Q: What does optB88-vdW//rev-vdW-DF2 give for the reaction CH2C(C)CH* → CH2CC* + CH* on Ru(10-11) (remark: the same calculation in rev-vdW-DF2 missed its lab check)?
A: The energy barrier for the surface reaction from the adsorbed initial state is 0.68 eV.